zinc-blende InSb, Kᵢ center by HSE06 hybrid DFT → closest potassium–indium distance, charge state +1 3.05 Å